[r2SCAN meta-GGA] Co2FeGa (Fm-3m): density = 8.86 g/cm³, decomposition energy (negative if stable) = -14 meV/atom, cohesion energy = 4.49 eV/atom, N(EF) = 0.34 per eV per atom
[r2SCAN meta-GGA] VCu2 (I4/mmm, No. 139), (001) surface plane: H adsorption energy (r2SCAN) = -0.277 eV, r²SCAN adsorption energy of CO = -1.14 eV, r2SCAN adsorption energy of H relative to that of CO = 0.86 eV
[r2SCAN meta-GGA] Sr9Ca17PbO27 (R3m, No. 160), (10-14) surface plane: specific surface energy = 1.06 J/m2
[r2SCAN meta-GGA] Sc6FeTe2 (P-62m): magnetic moment per atom = 0.24 Bohr magnetons per atom
[r2SCAN meta-GGA] α-MnAs, (20-23) surface plane: WF = 4.36 eV
[r2SCAN meta-GGA] ZrCuSiAs (P4/nmm, No. 129) (remark: +1.78 eV on another face): E_ads(H) − E_ads(Cl) (r2SCAN) = 1.29 eV
[r2SCAN meta-GGA] NpTaO4 (P2/c, No. 13): computed band-gap energy = 1.06 eV
[r2SCAN meta-GGA] Mn6Co5Ge (Cmmm, No. 65): highest magnetic moment on any atom = 3.23 μB, μ0M = 2.13 T, modulus of the electron spin polarization P(EF) = 12 %, ferromagnetic stabilization energy relative to the lowest competing magnetic order = 75 meV per magnetic atom
[r2SCAN, against HSE06's band edges] Ca3MgO4 (Cmmm, No. 65), iron interstitial (Fe_i): defect donor level below the conduction band edge = 1.26 eV, deepest defect level measured from the nearest band edge = 2.42 eV
[HSE06 hybrid DFT] Bi2Ti4O11 (C2/m, No. 12): computed minimum direct energy gap = 4.02 eV, density = 6.33 g/cm³, decomposition energy (negative if stable) = 2 meV/atom; vs measured: Bi2Ti4O11 (C2/c): density = 6.1 g/cm³ (single crystal, pycnometric)
[r2SCAN+rVV10] Nd3GeTe2 (Fddd, No. 70): modulus of rigidity = 38 GPa, elastic modulus = 96 GPa
[r2SCAN+rVV10] CuSbSe (Pnma, No. 62): bulk modulus = 61 GPa